When TiMoS3 (P2_1/m) ((001) plane strained biaxially by -0.75%) is calculated with r²SCAN, the density of states within about 0.2 eV of the Fermi level is 0.354 states/eV per atom, the energy relative to the unstrained cell is 1.319 meV/atom and the mean in-plane stress, positive in tension is -1.442 GPa.
We ran GGA-PBEsol on MnP-type NiSi (Pnma) and found that its density of states within about 0.2 eV of the Fermi level is 0.264 states/eV per atom.
We ran PW91 on RhIrO4 (Cmmm) ((100) plane strained biaxially by -1%) and found that its density of states within about 0.2 eV of the Fermi level is 0.535 states/eV per atom, its energy relative to the unstrained cell is 4.210 meV/atom and its mean in-plane stress, positive in tension is -6.484 GPa.
We ran r²SCAN on a sheet of HfTaSe4 and found that its density of states within about 0.2 eV of the Fermi level is 0.327 states/eV per atom.
When TaCo2 (Fd-3m) (on the lattice of TaRu2) is calculated with GGA-PBE, the density of states within about 0.2 eV of the Fermi level is 1.980 states/eV per atom, the spin polarisation near the Fermi level is -15.40 % and the largest spin moment on one atom is 1.264 μB.
We ran GGA-PBE on Mo2Ru2CN3 (P3m1) and found that its density of states within about 0.2 eV of the Fermi level is 0.835 states/eV per atom.
When GdRu2 (Fd-3m) ((001) plane strained biaxially by -1.2%) is calculated with WC, the density of states within about 0.2 eV of the Fermi level is 1.028 states/eV per atom, the spin polarisation near the Fermi level is 20.43 % and the largest spin moment on one atom is 6.972 μB.
We ran LAK on Sr2HfRuO6 (I4/m) and found that its density of states within about 0.2 eV of the Fermi level is 0.295 states/eV per atom, its spin polarisation near the Fermi level is -100 % and its largest spin moment on one atom is 1.433 μB.
We ran rSCAN on TiMoIrAg (Pmm2) and found that its density of states within about 0.2 eV of the Fermi level is 0.876 states/eV per atom and its mean Fermi velocity is 2.985 10⁵ m/s.
When MoNbN (P3m1) is calculated with GGA-PBEsol, the density of states within about 0.2 eV of the Fermi level is 0.618 states/eV per atom and the mean Fermi velocity is 5.476 10⁵ m/s.
When FeS (P4/nmm) is calculated with optB88-vdW (remark: not the ground state; doubtful: it relaxed to a cell whose proportions differ from the given one's by over 8%), the density of states within about 0.2 eV of the Fermi level is 1.002 states/eV per atom, the mean Fermi velocity is 2.631 10⁵ m/s, the spin polarisation near the Fermi level is -46.00 % and the largest spin moment on one atom is 1.406 μB. Measurements on FeS (hexagonal) find an ordered moment of 4 μB (for Fe, neutron diffraction).
When a sheet of HfZrBi2Br2 is calculated with GGA-PBEsol, the density of states within about 0.2 eV of the Fermi level is 0.521 states/eV per atom.
We ran GFN1-xTB (tight binding) on GeSi4C4Sn (P3m1) and found that its density of states within about 0.2 eV of the Fermi level is 0.103 states/eV per atom, its shear modulus (Hill average) is 81.67 GPa, its Young's modulus (Hill average) is 208.2 GPa, its elastic constant C11 is 275.5 GPa, its elastic constant C12 is 84.52 GPa and its elastic constant C13 is 84.03 GPa.
When TaCr4C5 (R-3m) (FM) is calculated with BLYP, the density of states within about 0.2 eV of the Fermi level is 1.057 states/eV per atom and the largest spin moment on one atom is 0.001 μB.
We ran r²SCAN on Ti3V2N5 (R-3m) (+1% uniaxial strain along [0001]) (remark: doubtful) and found that its density of states within about 0.2 eV of the Fermi level is 0.490 states/eV per atom and its energy relative to the unstrained cell is 0.931 meV/atom.
When Ba2TiTaO6 (P4/mmm) is calculated with GGA-PBE, the density of states within about 0.2 eV of the Fermi level is 0.236 states/eV per atom.
When PtFe (R-3m) is calculated with DFT-LDA, the density of states within about 0.2 eV of the Fermi level is 0.809 states/eV per atom, the mean Fermi velocity is 4.281 10⁵ m/s, the spin polarisation near the Fermi level is -39.23 % and the largest spin moment on one atom is 2.790 μB. Experiment gives PtFe (CuAuI type, P4/mmm) an ordered moment of 2.8 μB (for Fe, 300 K, ordered, moment parallel to c, neutron diffraction).
When Re3B (Cmcm) (under uniaxial strain of -1.6% in the [100] direction) is calculated with GGA-PBEsol, the density of states within about 0.2 eV of the Fermi level is 0.544 states/eV per atom.
We ran GGA-PBE on NiFe (C2/m) ((100) plane strained biaxially by -0.75%) and found that its density of states within about 0.2 eV of the Fermi level is 0.864 states/eV per atom, its mean Fermi velocity is 3.036 10⁵ m/s, its spin polarisation near the Fermi level is -63.17 %, its largest spin moment on one atom is 2.629 μB, its energy relative to the unstrained cell is 1.725 meV/atom and its mean in-plane stress, positive in tension is -3.011 GPa. As measured, unstrained Fe0.5Ni0.5 (alloy, Fm-3m) has an ordered moment of 2.54 μB (single crystal, for Fe, 300 K, disordered, neutron scattering).
When ZrTaCl6 (Fm-3m) is calculated with GGA-PBEsol, the density of states within about 0.2 eV of the Fermi level is 0.523 states/eV per atom.
When rhenium diboride (ReB2) (Pmmn) is calculated with DFT-LDA, the density of states within about 0.2 eV of the Fermi level is 0.287 states/eV per atom.
We ran GGA-PBEsol on NiAs-type platinum monobismuthide (P6_3/mmc) (remark: doubtful) and found that its density of states within about 0.2 eV of the Fermi level is 0.477 states/eV per atom.
We ran GGA-PBE on PdNiSi2 (Pmn21) and found that its density of states within about 0.2 eV of the Fermi level is 0.293 states/eV per atom.
When Ag2CuSn (Pmm2) (shear strain of +3% between the [001] and [100] directions) is calculated with rev-vdW-DF2, the density of states within about 0.2 eV of the Fermi level is 0.257 states/eV per atom.